Q: What does PBE0-D3(BJ)/SMD//B3LYP-D4 with 12 explicit outer waters give for the aqueous ligand substitution [Ti(OH)4(H2O)2] + CH2O2 → [TiO(CHO2)(OH)(H2O)3] + H2O (ligand, in any protonation state: formate) (remark: not checked against measurements, and ωB97M-V/SMD's mean absolute error on binding constants is 1.8 log units)?
A: The log10(K_eq) at T = 25 °C is 7.4.

Task: estimate the r2SCAN result for an In atom (neighbours O at 2.05, 2.13, 2.14, 2.15 and 2.27 Å; nearest metal Ga at 2.99 Å; 3.97 Å from the defect) at an O vacancy holding one H (charge 0; as H on metal; the missing O was bonded to 2 In and 1 Zn; nearest metals In at 1.8 Å, In at 2.0 Å, In at 2.6 Å, Ga at 3.2 Å and Ga at 3.3 Å) in amorphous InGaZnO4 (cooled at 270 K/ps) (remark: a learned potential made the glass; this form is never the stable one in HSE06).
Answer: N_s↑ − N_s↓ in the atom's PAW sphere 0.017 electrons, on-site p spin magnetisation within the PAW radius 0.024 electrons and d-projected spin population within the atomic PAW sphere 0.012 electrons

Q: What does r2SCAN-D4//ωB97X-D3(BJ) give for gaseous AlCl2(NH3) (name: amminedichloroaluminium) (remark: not checked against measurements)?
A: The vertical ionization potential is 7.44 eV, the adiabatic ionisation energy is 6.23 eV, the vertical electron affinity is 0.66 eV, the adiabatic electron affinity (anion is a weakly bound complex of fragments) is 1.13 eV and the VDE (fragmented anion, loosely held together) is 2.85 eV.

Q: What does ωB97M-V//ωB97X-D3(BJ) give for the process ScS(g) + e⁻ → Sc⁺(g) + S(g) + 2e⁻ (remark: not checked against measurements)?
A: The thermochemical threshold at 0 K is 11.04 eV.

Task: estimate the PBE0-D3(BJ)//ωB97X-D3(BJ) result for the gas-phase dissociative ionization e⁻ + HfCl2(NMe2) → HfCl2 + NMe2⁺ + 2 e⁻ (remark: not checked against measurements; a ground state's spin is unsure; the ion is taken intact, though it has a lower isomer).
Answer: thermochemical threshold at 0 K 12.79 eV

Q: What does RPBE ΔSCF on r2SCAN+rVV10 geometries give for a surface Ir atom (bonded to 9 Ir, and to F of the adsorbate; level with the adsorbate-free surface's top heavy atom; one of 2 alike) beside reacted F2 (split into 2 × F (on Ir)) on pristine Ir(111) (coverage = 0.98/nm2) (remark: its lab check passed, but had no case like this; other products may be lower)?
A: The BE(Ir 4f7/2) relative to the Fermi edge with single-line experimental calibration is 60.94 eV and the Ir 4f7/2 binding energy shift relative to the substrate peak is 0.13 eV.

Task: estimate the binary-encounter-Bethe (BEB) theory on Hartree-Fock orbitals with an ωB97M-V threshold result for gaseous Ca(O2CH) (name: (formato)calcium) (remark: not checked against measurements).
Answer: total EI cross section (50 eV) 8.19 Å², total EI cross section (70 eV) 8.26 Å², total EI cross section (100 eV) 7.84 Å², total EI cross section (200 eV) 6.16 Å², total EI cross section (500 eV) 3.64 Å² and total EI cross section (1000 eV) 2.22 Å²

Q: What does r2SCAN give for an extra Cd atom in amorphous InGaZnO4 (charge +2, mean over cells) (remark: a learned potential made the glass)?
A: The Bader atomic charge of Cd at the migration starting point is 1.29 e, the total magnetization at the starting point of the migration path is 0 Bohr magnetons, the nearest-neighbor distance of Cd in the initial state of migration is 2.18 Å and the lattice strain energy of the amorphous network before the migration jump is 2.15 eV.

Task: estimate the ωB97M-V//ωB97X-D3(BJ) result for gaseous Cu(acac)(CNMe)⁺ (cation of: (acetylacetonato)(methyl isocyanide)copper).
Answer: spin degeneracy of the electronic ground state 2

Q: What does rev-vdW-DF2//r2SCAN+rVV10 give for the reaction RuCp2 → C10H9Ru* + H* (by C-H scission; RuCp2 = bis(cyclopentadienyl)ruthenium) at a full inhibitor layer of ethanol (bound by EtOH → C2H5O* + ½ H2; 4.7 per nm²) on bare Cu(111) (1.48 nm² cell) (remark: not checked against measurements; the inhibitors move aside, over an unknown barrier)?
A: The ΔE_r for forming the adsorbed products from the non-interacting reactants is 0.88 eV.

Q: What does RPBE//rev-vdW-DF2 give for loss of one H atom from adsorbed AlHF to the surface, forming AlF* and H*, on Al-terminated Al3Ta(110) (remark: this method puts whole depositions too far uphill)?
A: The energy change of the surface reaction, each species adsorbed on its own is 0.51 eV.

Q: What does scalar-relativistic LDA give for the Fe–Au pair (neutral atoms, isolated) (lowest electronic state found, relative to the separated-atom limit) (remark: not checked against measurements)?
A: The V(r = 0.35 Å) is 7369.8 eV, the V(r = 0.4 Å) is 4994.1 eV, the V(r = 0.45 Å) is 3504.9 eV, the V(r = 0.5 Å) is 2527.0 eV, the V(r = 0.6 Å) is 1359.4 eV and the V(r = 0.7 Å) is 744.5 eV.

Task: estimate the r2SCAN+rVV10 result for the etch step (*Si)CF3 → *SiF + CF2(g) (CF2 leaving; once the site has reacted with 2 F2; C in place of the reacting Si atom) on Si(100)-(2×1), with one F on each dimer atom (1.18 nm² cell) (remark: its k-points omit Γ, so the gap may be too wide).
Answer: highest occupied level of the slab relative to the vacuum level before reaction -6.85 eV and E_LUMO − E_vac of the slab before reaction -5.26 eV

Q: What does RPBE on r2SCAN geometries give for a neutral W vacancy in CW in P-6m2, No. 187 (Δμ_i ≤ 0 and vacancy E_f ≥ 0 as the only bounds on the rich limits, no limits from other compounds) (remark: not checked against measurements)?
A: The E_f (W-rich) is 6.06 eV and the E_f (C-rich) is 5.66 eV.

Q: What does PBEsol ΔSCF on r2SCAN+rVV10 geometries give for a C atom (bonded to 3 H and N; one of 8 alike) of intact adsorbed Zr(NMe2)4 on a-SiO2 functionalized with OH at 4.1 groups/nm² (coverage = 0.69/nm2) (remark: not checked against measurements; one small patch, and a learned potential made the glass; the surface is metastable, as it has a lower form; at best metastable, as a reacted form is lower)?
A: The change in C 1s binding energy from that of C bonded to 3 H and N in tetrakis(dimethylamino)zirconium vapour is -0.31 eV.

Q: What does optB88-vdW//rev-vdW-DF2 give for cleavage of a bond to I in SiI3N(C(CH3)(NCH3))(CH3)* forming SiI2N(C(CH3)(NCH3))(CH3)* and I* on δ-Ni2Si(100) with Ni termination (lattice constants b < a < c) (remark: not checked against measurements; a lower, chelated state may have been missed)?
A: The energy change of the surface reaction, each species adsorbed on its own is -1.95 eV.